DFT results

When silicon-site platinum in β-Si$_3$N$_4$ (space group P6$_3$/m) (net magnetization 1 μB (q = -1), 0 μB (q = -2)) is calculated with r²SCAN (remark: the spin is unsure; such values missed their lab check), the emission FWHM at 0 K for electron capture in charge state -1 is 0.45 eV and the emission linewidth at 0 K for hole capture by the -2 charge state is 0.49 eV.
When gallium-site molybdenum in wurtzite GaN (net magnetization 0 μB (q = +3), 1 μB (q = +2)) is calculated with DD-r2SCAN (remark: such values missed their lab check), the emission FWHM at 0 K for electron capture in charge state +3 is 0.47 eV.
We ran HSE on a nitrogen vacancy in orthorhombic Si$_2$N$_2$O (space group Cmc2$_1$) (net magnetization 0 μB (q = +1), 1 μB (q = 0)) (remark: the same atoms are lower as another defect; such values missed their lab check) and found that its emission FWHM at 0 K for electron capture in charge state +1 is 0.60 eV and its emission linewidth at 0 K for hole capture by the 0 charge state is 0.58 eV.
We ran DD-r2SCAN on Rh on Zr's site in monoclinic ZrO2 (space group P21/c) (net spin 0 μB at charge -1 and 1 μB at charge -2) (remark: one charge is never the lowest (negative U); the host also self-traps holes; such values missed their lab check) and found that its emission linewidth at 0 K for hole capture by the -2 charge state is 0.59 eV.
When Sn on Zn's site in zinc-blende ZnS (space group F-43m) (net spin 0 μB at charge +2 and 1 μB at charge +1) is calculated with DD-r2SCAN (remark: such values missed their lab check), the emission FWHM at 0 K for electron capture in charge state +2 is 0.39 eV and the emission linewidth at 0 K for hole capture by the +1 charge state is 0.35 eV.
When silicon-site platinum in alpha-quartz SiO$_2$ (space group P3$_2$21) (net magnetization 1 μB (q = +1), 2 μB (q = 0)) is calculated with DD-r2SCAN (remark: the spin is unsure; such values missed their lab check), the emission FWHM at 0 K for electron capture in charge state +1 is 0.61 eV and the emission linewidth at 0 K for hole capture by the 0 charge state is 0.56 eV.
When a substitutional tellurium impurity in diamond cubic Si (net magnetization 1 μB (q = +1), 0 μB (q = 0)) is calculated with HSE (remark: such values missed their lab check), the emission FWHM at 0 K for electron capture in charge state +1 is 0.05 eV and the emission linewidth at 0 K for hole capture by the 0 charge state is 0.06 eV.
We ran HISS on oxygen-site nitrogen in monoclinic InGaZnO$_4$ (space group P2/m) (ordered cations, at the O site with nearest neighbours 3 In + 1 Zn (d$_{avg}$ = 2.12 Å), spin moment 0 μB in the +5 charge state and 1 μB in the +4 charge state) (remark: it has rearranged away from the named sites; an unsure charge correction; such values missed their lab check) and found that its emission FWHM at 0 K for electron capture in charge state +5 is 0.59 eV.
When hafnium-site osmium in baddeleyite-type HfO$_2$ (net magnetization 1 μB (q = -1), 0 μB (q = -2)) is calculated with HISS (remark: the host also self-traps holes; such values missed their lab check), the emission linewidth at 0 K for hole capture by the -2 charge state is 0.51 eV.
We ran HSE on Hg on Ga's site in beta-Ga2O3 (space group C2/m) (on the Ga site with 6 O neighbours at a mean 2.00 Å, net spin 1 μB at charge 0 and 0 μB at charge -1) (remark: the host also self-traps holes; such values missed their lab check) and found that its emission linewidth at 0 K for hole capture by the -1 charge state is 0.44 eV.
When a silicon divacancy in 4H-SiC (Si(h) and Si(k) sites, total magnetization 6 μ_B (q = -2) and 5 μ_B (q = -3), metastable structure at both q = -2 and q = -3) is calculated with HSE (remark: the same atoms are lower as another defect; the pair isn't bound at some charges; such values missed their lab check), the emission linewidth at 0 K for hole capture by the -3 charge state is 0.37 eV.
When nitrogen-site silicon in wurtzite AlN (space group P6$_3$mc) (net magnetization 1 μB (q = 0), 0 μB (q = -1)) is calculated with HISS (remark: such values missed their lab check), the emission FWHM at 0 K for electron capture in charge state 0 is 0.53 eV and the emission linewidth at 0 K for hole capture by the -1 charge state is 0.52 eV.
We ran DD-r2SCAN on a germanium vacancy in diamond-cubic Ge (net magnetization 1 μB (q = -3), 0 μB (q = -4)) (remark: one charge would lose its carrier to a band; such values missed their lab check) and found that its emission linewidth at 0 K for hole capture by the -4 charge state is 0.05 eV.
When interstitial C in α-Al2O3 (space group R-3c) (net spin 1 μB at charge +1 and 0 μB at charge 0, in a metastable form at charge +1) is calculated with DD-r2SCAN (remark: one charge is never the lowest (negative U); a lower electronic state was found; such values missed their lab check), the emission FWHM at 0 K for electron capture in charge state +1 is 0.87 eV and the emission linewidth at 0 K for hole capture by the 0 charge state is 0.82 eV.